Calculated properties

W native oxide (a-WO$_3$ model, OH coverage 4.1 nm⁻²) versus a-HfO$_2$ (OH coverage 6.7 nm⁻²), initial uptake of tetrakis(dimethylamido)hafnium after the inhibitor bis(dimethylamino)dimethylsilane (100 Pa; a layer with a one-molecule gap in each cell wherever it stays), precursor gas at 10 Pa / transition-state theory on rev-vdW-DF2//r²SCAN+rVV10 (no better than guessing on published processes) (remark: this method missed its lab check on sticking probabilities; first steps on ideal surfaces, not a film's selectivity; one patch of a glass that a learned potential made; this approach missed its lab check on selectivity; uptake on HfO2 may be too high; uptake on oxidised W may be too low) / log10 of the uptake rate on oxidised W over that on HfO2 (150 °C) -9.9 / log10 of the uptake rate on oxidised W over that on HfO2 (250 °C) -9.5 / log10 of the uptake rate on oxidised W over that on HfO2 (350 °C) -9.0